At the PBEsol+U level, YCrO3(001) (space group Pnma, No. 62) (5.2 Å thick) (remark: not the ground state) shows a net magnetization of 0.60 μB/atom.
At the OFR2 level, a germanium dopant on an aluminum site in CaNbIr2Al (space group I-4m2, No. 119) (on 1 of 5 sublattice sites) (remark: doubtful: it includes the strain energy of another functional's geometry) shows a substitutional energy of 0.55 eV.
According to DFT-r2SCAN, a magnesium dopant on a scandium site in ScAs (space group P6_3/mmc, No. 194) (on 1 of 16 sublattice sites) has a length of lattice vector a of 3.868 angstrom, a c-axis lattice parameter of 12.92 angstrom, an average nearest-neighbor distance at the 6-coordinate dopant site of 2.779 angstrom and a per-atom volume change ΔV/V0 of 0.076 %.
According to r2SCAN-L, In substituting for Sc (site 2 of 2) in Sc2AlN3 (space group Pmmn) (1 in 16) has a calculated largest eigenvalue gap in the neighborhood of the Fermi level of 0.857 eV and a calculated ε(lowest unoccupied) − ε(highest occupied) of 0.857 eV.
According to PET-MAD-S 1.6 (machine-learned potential), ZrWMoN2 (space group Cc, No. 9) has a Hill-averaged shear modulus GH of 118.3 GPa, a Young's modulus (Voigt–Reuss–Hill average) of 309.6 GPa, a polycrystalline Poisson's ratio ν (Hill average) of 0.309, a longitudinal sound velocity vl (polycrystalline) of 6.280 km/s, a shear sound speed (polycrystalline) of 3.303 km/s and a Debye characteristic temperature from elastic data of 477.4 K.
At the mBEEF level, Ge substituting for Nb in Nb2AlC MAX phase (space group P63/mmc) (1 in 16) (remark: doubtful: it includes the strain energy of another functional's geometry) shows a substitutional energy of 4.28 eV.
According to DFT-HSE06, a neutral vacancy on the rhodium sublattice (7-fold site) in La3Rh7Au2 (space group C2/m, No. 12) (36-atom supercell, referenced to the pure elements) (remark: doubtful: it includes the strain energy of another functional's geometry) has a formation enthalpy of 1.56 eV.
At the DFT-r2SCAN level, Hf2Rh2Au(100) (space group P4/mbm, No. 127) (3.7 Å thick) shows a surface energy of 1.84 J/m2.
According to SevenNet-0 (machine-learned potential), NbPtNi4 (space group F-43m, No. 216) has a polycrystalline Poisson's ratio ν (Hill average) of 0.365, a longitudinal sound velocity vl (polycrystalline) of 5.095 km/s, a shear sound speed (polycrystalline) of 2.348 km/s and a Debye characteristic temperature from elastic data of 339.4 K.
According to vdW-DF-cx, Y5Si3 (space group P63/mcm) has a density of states within about 0.4 eV of the Fermi energy of 0.660 states/eV per atom.
According to DFT-HSE06, a (110) film of FePd2Zn (about 8 Å thick, with In for the outermost Zn) has a net magnetization of 0.90 μB/atom.
According to HSEsol, Sc5GeTe5 (space group P-1, No. 2) has a density of states within about 0.4 eV of the Fermi energy of 0.248 states/eV per atom.
At the SG4 level, Sb6Te3Se (space group Pm) shows a density of states within about 0.4 eV of the Fermi energy of 0.491 states/eV per atom.
According to r2SCAN+SOC, a titanium dopant on a germanium site in stannite-type Cu2ZnGeSe4 (on 1 of 4 sublattice sites) has a substitutional energy of -2.26 eV.
At the r2SCAN+D4+SOC level, La3Cu2Zn(110) (space group P4/mmm, No. 123) (5.1 Å thick) shows a workfunction of 2.66 eV.
According to r2SCAN+rVV10, Au substituting for Ir (next to 8 Ir and 4 Ru) in RuIr3 (space group P4/mmm) (1 in 24) has a density of states within about 0.4 eV of the Fermi energy of 0.883 states/eV per atom.
According to rVV10, a sheet of Zr2S3Se (space group C2/m) (1 layer) has an electron affinity (EA) of 5.32 eV.
According to DFT-r2SCAN, Rh5CuAl4(110) (space group P4/mmm, No. 123) (6.3 Å thick) has a surface energy of 2.17 J/m2.
Measurements on CoS2 (Pa-3) find an ordered moment of 0.882 μB (pyrite type, single crystal, for Co, 20 K, unpolarised neutron diffraction). According to DFT-PBEsol, CoS2 (space group Pa-3, No. 205) has a density of states within about 0.4 eV of the Fermi energy of 0.604 states/eV per atom, a spin polarization P close to the Fermi level of 16.28 % and a highest spin moment of any atom of 0.718 Bohr magnetons.
According to AM05, a neutral vacancy on the oxygen sublattice (site 4 of 5) in Sn3GeO5 (space group P2_1, No. 4) (36 atoms per supercell) has a calculated largest eigenvalue gap in the neighborhood of the Fermi level of 1.516 eV and a calculated ε(lowest unoccupied) − ε(highest occupied) of 1.516 eV.
At the DFT-r2SCAN level, CuAgAu2Ga4O8 (space group C2/m, No. 12) shows a direction-averaged hole mass mh (harmonic mean) of 0.540 m0 and an E_mix (ref. AgAu3Ga4O8 and Cu3AgGa4O8, both R-3m) of 0.093 meV per atom.
According to DFT-r2SCAN, PuNiC2 (space group Amm2, No. 38) has a net magnetization of 1.37 μB/atom.
At the DFT-HSE06 level, Pu2Pt (space group Pnma) shows a calculated VBM–CBM gap of 0.00 eV.
According to DFT-PBEsol, KNa2P (space group Fm-3m, No. 225) has a direction-averaged hole mass mh (harmonic mean) of 0.311 m0, a Hill-averaged shear modulus GH of 15.22 GPa, a Young's modulus (Voigt–Reuss–Hill average) of 38.05 GPa, an elastic tensor component C11 of 42.06 GPa and an elastic tensor component C12 of 17.03 GPa.
At the PET-MAD-S 1.6 (machine-learned potential) level, Zn substituting for Ge (4-fold site) in YPt2Ge2 (space group Cmme) (1 in 12) shows a substitutional energy of -0.23 eV.
At the DFT-r2SCAN level, a neutral vacancy on the sulfur sublattice in a sheet of Nb2CSSe (35 atoms per supercell) shows a thickness between the outermost atoms of 5.784 angstrom, an average displacement of first-nearest-neighbor atoms away from the defect site of 0.130 angstrom and a max. displacement of host atoms of 0.141 angstrom.
According to SCAN+rVV10, Pd2Au8InSn (space group P-1, No. 2) (remark: doubtful: it includes the strain energy of another functional's geometry) has an E_mix (ref. PdAu4In and PdAu4Sn, both C2/m) of -1.896 meV per atom.
At the DFT-r2SCAN level, Ag2SnSe3(010) (space group Fdd2, No. 43) (6.4 Å thick) shows an electron affinity (EA) of 5.12 eV.
At the DFT-PBEsol level, a neutral vacancy on the rubidium sublattice in CsRbHgTe (space group F-43m, No. 216) (32 atoms per supercell) shows a total spin magnetic moment of the cell of 0.999 Bohr magnetons and a highest spin moment of any atom of 0.183 Bohr magnetons.
According to vdW-DF2, a chlorine dopant on an oxygen site in Ba2FeNbO6 (space group Fm-3m, No. 225) (on 1 of 24 sublattice sites) (remark: not the ground state; doubtful: it includes the strain energy of another functional's geometry) has a substitutional energy of 1.99 eV.
According to r2SCAN+rVV10, Ti3Ru3Ni2Al2 (space group Amm2, No. 38) has a calculated VBM–CBM gap of 0.00 eV.
According to PET-OMAD-S (machine-learned potential), a cadmium dopant on a zinc site in Mg5Zn (space group Pmmm, No. 47) (on 1 of 12 sublattice sites) has a substitutional energy of -0.03 eV.